DFT results

We ran transition-state theory on r2SCAN+rVV10 on the reaction AsH3(g) → AsH2* + H* (dissociative adsorption) at the two atoms of one dimer (bare Si and bare Si) on clean Si(001)-2×1 at an in-plane strain of +1.5% (2.44 nm² cell) (remark: this method missed its lab check on barriers) and found that its log rate (base 10, s⁻¹ per free site) with the gas at 1 Torr as the initial state, at 800 °C is 4.4, its log rate (base 10, s⁻¹ per free site) with the gas at 1 Torr as the initial state, at 1000 °C is 4.2, its log10 of the surface reaction rate constant in s⁻¹, starting from the adsorbed state, at 400 °C is 9.0, its log10 of the surface reaction rate constant in s⁻¹, starting from the adsorbed state, at 600 °C is 9.9, its log10 of the surface reaction rate constant in s⁻¹, starting from the adsorbed state, at 800 °C is 10.4 and its log10 of the surface reaction rate constant in s⁻¹, starting from the adsorbed state, at 1000 °C is 10.8. When the reaction AsH3(g) → AsH2* + H* (dissociative adsorption; AsH2 goes to the Si atom and H to the Ge atom) at the two atoms of one dimer (bare Ge and bare Si) on clean germanium (001) surface with a 2×1 reconstruction (2.56 nm² cell) is calculated with transition-state theory on RPBE//r2SCAN+rVV10 (remark: r2SCAN+rVV10 missed its lab check on barriers), the log rate (base 10, s⁻¹ per free site) with the gas at 1 Torr as the initial state, at 300 °C is -1.0, the log rate (base 10, s⁻¹ per free site) with the gas at 1 Torr as the initial state, at 400 °C is -0.5, the log rate (base 10, s⁻¹ per free site) with the gas at 1 Torr as the initial state, at 500 °C is -0.1, the log10 of the surface reaction rate constant in s⁻¹, starting from the adsorbed state, at 300 °C is 7.6, the log10 of the surface reaction rate constant in s⁻¹, starting from the adsorbed state, at 400 °C is 8.3 and the log10 of the surface reaction rate constant in s⁻¹, starting from the adsorbed state, at 500 °C is 8.9. When the ligand transfer F* + Hacac → acac* + HF, which hands acac to a top Si atom (originally bonded to 3 O and 1 F) on amorphous SiO2 film surface carrying 4.1 fluorine atoms per nm² (1.45 nm² cell) is calculated with transition-state theory on rev-vdW-DF2//r2SCAN+rVV10 (remark: r2SCAN+rVV10 missed its lab check on barriers; a higher saddle may lie on the way; one patch of a glass that a learned potential made), the lg(r/s⁻¹) per free surface site at 150 °C, starting from the gas at a pressure of 1 Torr is -6.8, the lg(r/s⁻¹) per free surface site at 250 °C, starting from the gas at a pressure of 1 Torr is -5.6, the lg(r/s⁻¹) per free surface site at 350 °C, starting from the gas at a pressure of 1 Torr is -4.8, the log10 of the surface reaction rate constant in s⁻¹ at 150 °C, from the adsorbed state is -0.7, the log10 of the surface reaction rate constant in s⁻¹ at 250 °C, from the adsorbed state is 1.6 and the log10 of the surface reaction rate constant in s⁻¹ at 350 °C, from the adsorbed state is 3.2. We ran transition-state theory on rev-vdW-DF2//r2SCAN+rVV10 on the reaction NH3(g) → NH2* + H* (dissociative adsorption) at two neighbouring atoms of a step's edge (bare C and bare C) on otherwise H-covered 4H-SiC(0001) with bilayer steps (2.62 nm² cell) (remark: r2SCAN+rVV10 missed its lab check on barriers; a spin crossing wasn't calculated) and found that its log rate (base 10, s⁻¹ per free site) with the gas at 1 Torr as the initial state, at 1600 °C is 4.6. When the reaction H(g) + Cl* → HCl(g) (abstraction by a radical) at a surface Ge atom on Cl-covered Ge(001)-2×1 (2.56 nm² cell) is calculated with transition-state theory on HSE06-D3(BJ)//r2SCAN+rVV10 with a ωB97M-V cluster correction (remark: r2SCAN+rVV10 missed its lab check on barriers), the log rate (base 10, s⁻¹ per free site) with the gas at 1 Torr as the initial state, at 300 °C is 3.7, the log rate (base 10, s⁻¹ per free site) with the gas at 1 Torr as the initial state, at 400 °C is 4.1 and the log rate (base 10, s⁻¹ per free site) with the gas at 1 Torr as the initial state, at 500 °C is 4.4. When the reaction N-SiH2I* + N → N-SiHI* + NH (hydrogen abstraction by a radical; following N-H* + SiH2I2 → N-SiH2I* + HI; the grafted Si is bonded to one NH of the surface) on β-phase Si3N4(0001) at coverages of 6.0 NH2 nm⁻² and 6.0 NH nm⁻² (1.50 nm² cell) is calculated with transition-state theory on RPBE//r2SCAN+rVV10 (remark: not checked against measurements), the lg(r/s⁻¹) per vacant site for reaction from the gas phase at 100 °C and 1 Torr is 2.4, the lg(r/s⁻¹) per vacant site for reaction from the gas phase at 200 °C and 1 Torr is 2.8, the lg(r/s⁻¹) per vacant site for reaction from the gas phase at 300 °C and 1 Torr is 3.2 and the lg(r/s⁻¹) per vacant site for reaction from the gas phase at 400 °C and 1 Torr is 3.4. We ran transition-state theory on rev-vdW-DF2//r2SCAN+rVV10 on the ligand transfer F* + Hhfac → hfac* + HF, which hands hfac to a top Al atom (originally bonded to 2 O and 2 F) on amorphous Al2O3 film surface carrying 7.2 fluorine atoms per nm² (1.11 nm² cell) (remark: r2SCAN+rVV10 missed its lab check on barriers; a lower path may exist; one patch of a glass that a learned potential made; the barrier may be largely the molecule's release from another site; the surface is metastable, as it has a lower form) and found that its lg(r/s⁻¹) per free surface site at 150 °C, starting from the gas at a pressure of 1 Torr is -1.5, its lg(r/s⁻¹) per free surface site at 250 °C, starting from the gas at a pressure of 1 Torr is -1.4, its lg(r/s⁻¹) per free surface site at 350 °C, starting from the gas at a pressure of 1 Torr is -1.3, its log10 of the surface reaction rate constant in s⁻¹ at 150 °C, from the adsorbed state is -1.0, its log10 of the surface reaction rate constant in s⁻¹ at 250 °C, from the adsorbed state is 1.6 and its log10 of the surface reaction rate constant in s⁻¹ at 350 °C, from the adsorbed state is 3.4. We ran transition-state theory on rev-vdW-DF2//r2SCAN+rVV10 on the etch step *Hf + *OH + HF(g) → *Hf-F + H2O(g) (HF turning OH into H2O; once the site has reacted with 1 HF) on bare a-HfO2 slab (1.19 nm² cell) (remark: not checked against measurements; one patch of a glass that a learned potential made; the products lie above the transition state) and found that its lg(r/s⁻¹) per free surface site at 600 °C, starting from the gas at a pressure of 1 Torr is 4.4, its log10 of the surface reaction rate constant in s⁻¹ at 25 °C, from the adsorbed state is 10.7, its log10 of the surface reaction rate constant in s⁻¹ at 250 °C, from the adsorbed state is 11.5 and its log10 of the surface reaction rate constant in s⁻¹ at 600 °C, from the adsorbed state is 11.8.